{"compound": "La4O4Se3", "space_group": "Amm2", "method": "an optimally tuned hybrid (PBE-based)", "optimally tuned short-range exact-exchange fraction [%]": 29.8, "second central moment of the Wannier function used in the tuning procedure [Å²]": 2.70}
{"compound": "AsHg3IO4", "space_group": "Pc, no. 7", "method": "an optimally tuned hybrid (PBE-based)", "optimally tuned short-range exact-exchange fraction [%]": 30.3, "second central moment of the Wannier function used in the tuning procedure [Å²]": 2.67}
{"compound": "double perovskite La2MgO6Sn", "method": "an optimally tuned hybrid (PBE-based)", "optimally tuned short-range exact-exchange fraction [%]": 24.8, "second central moment of the Wannier function used in the tuning procedure [Å²]": 1.34}
{"compound": "thiogallate-type Al2CdS4", "method": "an optimally tuned hybrid (PBE-based)", "optimally tuned short-range exact-exchange fraction [%]": 35.1, "second central moment of the Wannier function used in the tuning procedure [Å²]": 2.03}
{"compound": "K4MoO4(SO4)", "space_group": "F222", "method": "an optimally tuned hybrid (PBE-based)", "optimally tuned short-range exact-exchange fraction [%]": 44.4, "second central moment of the Wannier function used in the tuning procedure [Å²]": 3.04}
{"compound": "AlF6LiSr", "space_group": "F-43m, no. 216", "method": "an optimally tuned hybrid (PBE-based)", "optimally tuned short-range exact-exchange fraction [%]": 47.2, "second central moment of the Wannier function used in the tuning procedure [Å²]": 0.57}
{"compound": "Li2Se4SnSr", "space_group": "I-42m, no. 121", "method": "an optimally tuned hybrid (PBE-based)", "optimally tuned short-range exact-exchange fraction [%]": 35.0, "second central moment of the Wannier function used in the tuning procedure [Å²]": 2.47}
{"compound": "S4SiSr2", "space_group": "P21/m, no. 11", "method": "an optimally tuned hybrid (PBE-based)", "optimally tuned short-range exact-exchange fraction [%]": 35.3, "second central moment of the Wannier function used in the tuning procedure [Å²]": 2.03}
{"compound": "CuBeInS3", "space_group": "Cc", "method": "an optimally tuned hybrid (PBE-based)", "optimally tuned short-range exact-exchange fraction [%]": 25.2, "second central moment of the Wannier function used in the tuning procedure [Å²]": 4.91}
{"compound": "GeNa2O3", "space_group": "Cmc21, no. 36", "method": "an optimally tuned hybrid (PBE-based)", "optimally tuned short-range exact-exchange fraction [%]": 33.3, "second central moment of the Wannier function used in the tuning procedure [Å²]": 0.92}
{"compound": "ClTl", "space_group": "P213, no. 198", "method": "an optimally tuned hybrid (PBE-based)", "optimally tuned short-range exact-exchange fraction [%]": 35.8, "second central moment of the Wannier function used in the tuning procedure [Å²]": 3.83}
{"compound": "K2NiF4-type Rb2MgF4", "space_group": "I4/mmm", "method": "an optimally tuned hybrid (PBE-based)", "optimally tuned short-range exact-exchange fraction [%]": 44.8, "second central moment of the Wannier function used in the tuning procedure [Å²]": 0.84}
{"compound": "HgZn2Cl6", "space_group": "C2/m", "method": "an optimally tuned hybrid (PBE-based)", "optimally tuned short-range exact-exchange fraction [%]": 42.1, "second central moment of the Wannier function used in the tuning procedure [Å²]": 1.29}
{"compound": "LiBeSb", "space_group": "P63mc", "method": "an optimally tuned hybrid (PBE-based)", "optimally tuned short-range exact-exchange fraction [%]": 24.6, "second central moment of the Wannier function used in the tuning procedure [Å²]": 4.03}
{"compound": "MgZrF6", "space_group": "Fm-3m", "method": "an optimally tuned hybrid (PBE-based)", "optimally tuned short-range exact-exchange fraction [%]": 45.6, "second central moment of the Wannier function used in the tuning procedure [Å²]": 0.59}
{"compound": "FO7Ta3", "space_group": "Cmm2, no. 35", "method": "an optimally tuned hybrid (PBE-based)", "optimally tuned short-range exact-exchange fraction [%]": 23.8, "second central moment of the Wannier function used in the tuning procedure [Å²]": 1.11}